Computed values

Formula	Case	Theory	Remark	C_Q(¹⁷O) [MHz]	EFG asymmetry parameter η
amorphous InGaZnO₄ quenched at 270 K/ps	O atom (bonded to 2 In, 1 Ga and 1 Zn at 1.92 to 2.28 Å), non-defective cell, melt-quench realization 8	r2SCAN	such values missed their lab check; a learned potential made the glass	3.05	0.24